Simulation summary

Task: estimate the DFT-r2SCAN result for Y substituting for Al at the (01-12) twin boundary in corundum Al2O3 (q = 0, boundary area per solute 0.98 nm²) (remark: not checked against measurements).
Answer: segregation energy from a substitutional site in bulk Al2O3 (negative if bound) (most stable site) -1.25 eV